DFT results

Formula & Space group & Functional & Calculated minimum direct energy gap [eV] \\
\hline
GaNbO$_{4}$ & Cmmm, #65 & GW (G₀W₀@LDA) & 3.066 \\